Computed values

trigonal ordered Na₀.₅Li₀.₅S in P3̄m1, no. 164
functional: WC
remark: doubtful: it includes the strain energy of another functional's geometry
energy per atom referenced to the P63/mmc atomic arrangement: 29.64 meV/atom

CrWN2 in P3m1, P3m1 order with 6% unlike pairs
functional: WC
remark: doubtful: it includes the strain energy of another functional's geometry
energy per atom referenced to the P63/mmc atomic arrangement: 48.80 meV/atom

hexagonal LiNbO₂ in P6̄m2, no. 187
functional: DFT-r2SCAN
remark: doubtful: it includes the strain energy of another functional's geometry
energy per atom referenced to the P63/mmc atomic arrangement: 602.3 meV/atom